DFT results

## NaLaTe₂ (R3̄m, No. 166)
DFT (LDA) results
remark: doubtful: it includes the strain energy of another functional's geometry
formation energy: -1.3 eV/atom

## Fe₂CoNi₃O₈ (R3̄m, No. 166)
rSCAN results
remark: doubtful: it includes the strain energy of another functional's geometry
formation energy: -1.3 eV/atom

## SnPbO₂, atomically thin sheet
MACE-MPA-0 (machine-learned potential) results
formation energy: -1.3 eV/atom

## LiMg₇ (P6̄m2, No. 187)
DFT-PBEsol results
formation energy: 0.0 eV/atom

## CoGe2 (P-3m1)
DFT-PBE results
formation energy: 0.0 eV/atom

## ordered Hf₀.₂₅Zr₀.₂₅Ti₀.₅O₂ (C222, No. 21)
DFT (LDA) results
remark: doubtful: it includes the strain energy of another functional's geometry
formation energy: -3.6 eV/atom

## Nb2W3 (Fmmm)
MACE-MPA-0 (machine-learned potential) results
formation energy: -0.1 eV/atom

## HfZr₅ (P6/mmm, No. 191)
DFT-PBEsol results
formation energy: 0.0 eV/atom

## Li₈SnWO₈ (P1̄, No. 2)
DFT-PBE results
formation energy: -1.9 eV/atom

## Sn₅SiGe₆ (P3m1, No. 156)
DFT-PBEsol results
formation energy: 0.1 eV/atom

## orthorhombic ZnSiN₂
MACE-MPA-0 (machine-learned potential) results
formation energy: -0.8 eV/atom

## HfTaSi (Pnma)
PET-MAD-S 1.6 (machine-learned potential) results
formation energy: -0.7 eV/atom

## CsNaPdI₂Br₄ (I4̄m2, No. 119)
DFT-PBEsol results
formation energy: -1.0 eV/atom

## ordered GaSbSe₀.₅S₀.₅Te₂ (Imm2, No. 44)
DFT-PBE results
remark: doubtful: it includes the strain energy of another functional's geometry
formation energy: -0.1 eV/atom

## ordered Ge₀.₁₂₅Si₀.₈₇₅ (C2/m, No. 12)
DFT-PBE results
remark: doubtful: it includes the strain energy of another functional's geometry
formation energy: 0.0 eV/atom

## NiCuAl (I4mm)
DFT-PBE results
formation energy: -0.3 eV/atom

## TaAs (I4₁md, No. 109)
DFT-PBE results
formation energy: -0.5 eV/atom

## SnBiSbSe₄ (R3m, No. 160), atomically thin sheet, layer number N = 1
MACE-MPA-0 (machine-learned potential) results
remark: doubtful: it includes the strain energy of another functional's geometry
formation energy: -0.4 eV/atom

## CaLaSn (P6₃/mmc, No. 194)
DFT-PBE results
formation energy: -0.6 eV/atom

## Co₃AlFe₂ (P3̄m1, No. 164)
DFT-PBEsol results
formation energy: -0.2 eV/atom

## BaSrLaRuO₆ (R3, No. 146)
DFT (LDA) results
remark: doubtful: it includes the strain energy of another functional's geometry
formation energy: -2.7 eV/atom

## ordered W₀.₅Mo₀.₅Se₀.₇₅S₀.₂₅Te, atomically thin sheet
DFT-PBE results
formation energy: -0.4 eV/atom

## NbAs (I4₁md, No. 109)
SevenNet-0 (machine-learned potential) results
formation energy: -0.6 eV/atom

## ordered Ta₀.₇₅Nb₀.₂₅As₁.₅P₀.₅ (Cm, No. 8)
DFT-PBE results
formation energy: -0.5 eV/atom